First-principles data

solid Cu2(C6H10)2(C2O4) (C6H10 has SMILES CCC#CCC, C2O4 has SMILES O=C([O-])C(=O)[O-]), molecular crystal, space group P21/c, 2 formula units per primitive cell by r²SCAN-D4//rev-vdW-DF2 (remark: the same calculation in rev-vdW-DF2 missed its lab check on differences between like compounds; melting and decomposition are ignored; this method overstates metal-organics' vapor pressures, on average over tenfold) => vapour pressure at 25 °C expressed as log₁₀(p/Pa) -9.0, vapour pressure at 150 °C expressed as log₁₀(p/Pa) -0.2, vapour pressure at 200 °C expressed as log₁₀(p/Pa) 2.0, vapour pressure at 250 °C expressed as log₁₀(p/Pa) 3.7, T_sub at a vapor pressure of 1 Torr 477 K
solid Ni(C7H14NS2)2 (C7H14NS2 has SMILES CCCCN(CC)C(=S)[S-]), molecular crystal, sp. gr. P21/c, Z(primitive) = 2 by r²SCAN-D4//rev-vdW-DF2 (remark: the same calculation in rev-vdW-DF2 missed its lab check on differences between like compounds; melting and decomposition are ignored; this method overstates metal-organics' vapor pressures, on average over tenfold; a very soft mode may overstate the entropy and pressure) => vapour pressure at 25 °C expressed as log₁₀(p/Pa) -9.2, vapour pressure at 200 °C expressed as log₁₀(p/Pa) 1.9, vapour pressure at 250 °C expressed as log₁₀(p/Pa) 3.7, vapour pressure at 300 °C expressed as log₁₀(p/Pa) 5.2, T_sub at a vapor pressure of 1 Torr 479 K
solid C3H6Cl6Ge3 (SMILES [Cl][Ge]1([Cl])[CH2][Ge]([Cl])([Cl])[CH2][Ge]([Cl])([Cl])[CH2]1), molecular crystal, space group P-1, Z = 2 in the primitive cell, hypothetical structure based on the Si analogue by rev-vdW-DF2 (remark: this method missed its lab check on differences between like compounds; melting and decomposition are ignored; this functional's sublimation energies depend on the pseudopotentials) => vapour pressure at 25 °C expressed as log₁₀(p/Pa) -3.1, vapour pressure at 75 °C expressed as log₁₀(p/Pa) -0.3, vapour pressure at 125 °C expressed as log₁₀(p/Pa) 1.7, vapour pressure at 175 °C expressed as log₁₀(p/Pa) 3.3, T_sub at a vapor pressure of 1 Torr 409 K
solid phase of Nb4F20, C2/m molecular crystal with 1 formula unit in the primitive unit cell by r²SCAN+rVV10//rev-vdW-DF2 (remark: the same calculation in rev-vdW-DF2 missed its lab check on differences between like compounds; melting and decomposition are ignored) => vapour pressure at -25 °C expressed as log₁₀(p/Pa) -7.7, vapour pressure at 25 °C expressed as log₁₀(p/Pa) -4.0, vapour pressure at 75 °C expressed as log₁₀(p/Pa) -1.3, T_sub at a vapor pressure of 1 Torr 444 K
solid Zr2(acac)2(OiPr)6, P-1 molecular crystal with 1 formula unit in the primitive unit cell by r²SCAN+rVV10//rev-vdW-DF2 (remark: the same calculation in rev-vdW-DF2 missed its lab check on differences between like compounds; melting and decomposition are ignored; the volume may be wrong, to judge by measurements) => vapour pressure at 25 °C expressed as log₁₀(p/Pa) -7.1, vapour pressure at 100 °C expressed as log₁₀(p/Pa) -1.2, vapour pressure at 150 °C expressed as log₁₀(p/Pa) 1.6, vapour pressure at 200 °C expressed as log₁₀(p/Pa) 3.8, T_sub at a vapor pressure of 1 Torr 433 K
solid Ge2H6S (SMILES [GeH3][S][GeH3]), molecular crystal, space group Pbcn, 8 formula units per primitive cell, hypothetical packing copied from the Si analogue by rev-vdW-DF2 (remark: this method missed its lab check on differences between like compounds; melting and decomposition are ignored; this functional's sublimation energies depend on the pseudopotentials) => vapour pressure at -100 °C expressed as log₁₀(p/Pa) -1.7, vapour pressure at -50 °C expressed as log₁₀(p/Pa) 2.0, vapour pressure at 0 °C expressed as log₁₀(p/Pa) 4.3, vapour pressure at 25 °C expressed as log₁₀(p/Pa) 5.1, T_sub at a vapor pressure of 1 Torr 225 K
solid phase of W(C5H5)(CO)3H, molecular crystal, sp. gr. P21/c, Z(primitive) = 4 by PBE0-D4//rev-vdW-DF2 (remark: the same calculation in rev-vdW-DF2 missed its lab check on differences between like compounds; melting and decomposition are ignored; this method overstates metal-organics' vapor pressures, on average over tenfold) => vapour pressure at 25 °C expressed as log₁₀(p/Pa) 1.0, vapour pressure at 75 °C expressed as log₁₀(p/Pa) 3.1, vapour pressure at 125 °C expressed as log₁₀(p/Pa) 4.6, T_sub at a vapor pressure of 1 Torr 323 K
solid phase of ZrCl4, 1D chain structure, P2/c, 2 f.u. per primitive cell by r²SCAN-D4//rev-vdW-DF2 (remark: the same calculation in rev-vdW-DF2 missed its lab check on differences between like compounds; melting and decomposition are ignored) => vapour pressure at 25 °C expressed as log₁₀(p/Pa) -0.6, vapour pressure at 75 °C expressed as log₁₀(p/Pa) 1.6, vapour pressure at 125 °C expressed as log₁₀(p/Pa) 3.2, vapour pressure at 175 °C expressed as log₁₀(p/Pa) 4.5, T_sub at a vapor pressure of 1 Torr 364 K